Calculated properties

compound	system	functional	remark	calculated mean energy of the lowest Pb p level in the gap (above the valence band edge) [eV]	calculated bottom of the lowest Pb p level in the gap (above the valence band edge) [eV]	calculated top of the lowest Pb p level in the gap (above the valence band edge) [eV]	filling of the lowest Pb p level in the gap [%]	share on Pb of the lowest Pb p level in the gap [%]
4H-SiC (space group P6₃mc) with 1.56% of the C atoms replaced by Pb (7.6×10²⁰ cm⁻³)	neutral impurity under periodic boundary conditions, hexagonal-layer site surrounded by 4 Si, site-symmetry group 3m, cell held at the undoped r2SCAN lattice, without spin-orbit coupling	HSE06 on r2SCAN geometries	not checked against measurements; another form is close in energy, and other methods may prefer it	0.84	0.80	0.88	100	33